{"formula": "dissociation of adsorbed SiCl3F into adsorbed SiCl3 and an adsorbed F atom on Ni-terminated δ-Ni2Si(100) (axes b < a < c)", "xc": "rev-vdW-DF2", "remark": "this method missed its lab check; only an estimate, as no saddle converged", "barrier height from the adsorbed reactant to the transition state [eV]": 1.02, "apparent activation energy relative to the gas-phase reactant [eV]": 0.13}
{"formula": "reaction Al(Cp)* → Al* + (Cp)* on Al-terminated Al3Ti(110)", "xc": "optB88-vdW//rev-vdW-DF2", "remark": "the same calculation in rev-vdW-DF2 missed its lab check", "barrier height from the adsorbed reactant to the transition state [eV]": 0.77, "apparent activation energy relative to the gas-phase reactant [eV]": -1.09}
{"formula": "loss of one F atom from adsorbed SiF2 to the surface, forming SiF* and F*, on Si-terminated NbSi2(10-12)", "xc": "r²SCAN+rVV10//rev-vdW-DF2", "remark": "the same calculation in rev-vdW-DF2 missed its lab check", "barrier height from the adsorbed reactant to the transition state [eV]": 0.50, "apparent activation energy relative to the gas-phase reactant [eV]": -1.64}
{"formula": "the reaction Al(dmap)(CH3)* → Al(dmap)* + CH3* on Cu(111)", "case": "dmap: 1-dimethylamino-2-propoxide", "xc": "r²SCAN+rVV10//rev-vdW-DF2", "remark": "the same calculation in rev-vdW-DF2 missed its lab check", "barrier height from the adsorbed reactant to the transition state [eV]": 0.75}